First-principles data

BiFe2O6Sb in R3, No. 146 / PBE / maximum site-projected spin moment 3.720 μ_B